Computed values

Sr3PbSe4 (Pm-3m); r2SCAN+rVV10; net magnetic moment μ: 0.00 Bohr magnetons per atom
RhIrP (F-43m); r2SCAN; ΔH_f: -0.67 eV/atom
CaH4O2Y2 (C2/m); r2SCAN; calculated E_g^dir: 2.85 eV
BaSi2B2O8 (P321); r2SCAN; ΔH_f: -2.99 eV/atom
ThIrGe (thorium iridium germanide) (Pnma); r2SCAN; ΔH_f: -0.97 eV/atom
BiBr2F (Cmcm); optB86b-vdW; ρ: 5.75 g/cm3; decomposition energy (negative if stable): 68 meV/atom
Mg2PdPt4Zn3 intermetallic (Pmmm); phonons alone in PBEsol, at 300 K; electron mean free path at 300 K: 36.1 nm
Mg3NSb (Pm-3m), temperature: 300; r2SCAN+rVV10; lattice contribution to the thermal conductivity at 300 K, maximized over direction (Boltzmann equation, r2SCAN functional): 9.15 W m-1 K-1; isotopically pure average lattice thermal conductivity at 300 K (r2SCAN, BTE): 9.42 W m-1 K-1; 4-phonon to total scattering rate ratio for heat-carrying modes (phonon BTE, r2SCAN, 300 K): 9 %; Λ at κ_cum/κ_L = 0.5 (r2SCAN phonon BTE, 300 K): 22.0 nm
BaGaH5 (barium gallium hydride) (F-43m); HSE06; calculated E_g^dir: 3.69 eV
CsZrI3 (cesium zirconium iodide) (P6_3/mmc); r2SCAN+rVV10; net magnetic moment μ: 0.00 Bohr magnetons per atom
NaInHfBr6 (R3); r2SCAN+rVV10; ΔH_f: -1.45 eV/atom
La6CdPb (Fm-3m); r2SCAN; net magnetic moment μ: 0.24 Bohr magnetons per atom